With r2SCAN, we obtain for Rh₄Zn₂GaSn intermetallic in #123 an average volume of rhodium atoms by Bader partitioning of 16.6 Å^3, an average volume of zinc atoms by Bader partitioning of 10.6 Å^3, an average volume of gallium atoms by Bader partitioning of 11.3 Å^3 and an average volume of tin atoms by Bader partitioning of 14.3 Å^3.